{"formula": "LaZn2Al2", "sg": "I4/mmm", "case": "(110) face", "xc": "r2SCAN", "vacuum work function [eV]": 3.74}
{"formula": "Ta2Si", "sg": "I4/mcm", "case": "(101) surface", "xc": "r2SCAN", "vacuum work function [eV]": 3.98}
{"formula": "YWC2", "sg": "Pnma", "case": "(102) face", "xc": "r2SCAN", "vacuum work function [eV]": 3.27}
{"formula": "ScMgTl", "sg": "Cmmm", "case": "(010) face", "xc": "r2SCAN", "vacuum work function [eV]": 3.68}
{"formula": "CsCl-type LaIn", "sg": "Pm-3m", "case": "(110) face", "xc": "r2SCAN", "vacuum work function [eV]": 2.97}
{"formula": "HfVSi", "sg": "I4/mmm", "case": "(112) face", "xc": "r2SCAN", "vacuum work function [eV]": 4.36}
{"formula": "Heusler YAu2In", "case": "(100) face", "xc": "r2SCAN", "vacuum work function [eV]": 4.27}
{"formula": "antiperovskite Mn3CuN", "case": "(111) face", "xc": "r2SCAN", "vacuum work function [eV]": 4.64}
{"formula": "LaMgAl", "sg": "Imma", "case": "(001) surface", "xc": "r2SCAN", "vacuum work function [eV]": 2.93}
{"formula": "ω-Ti", "case": "(11-22) face", "xc": "r2SCAN", "vacuum work function [eV]": 3.84, "expt.": "Ti (P63/mmc): work function 4.3 eV (typical literature value)"}
{"formula": "TaVSi", "sg": "P4/nmm", "case": "(111) face", "xc": "r2SCAN", "vacuum work function [eV]": 4.58}
{"formula": "L21 YPd2Sn", "case": "(111) face", "xc": "r2SCAN", "vacuum work function [eV]": 4.49}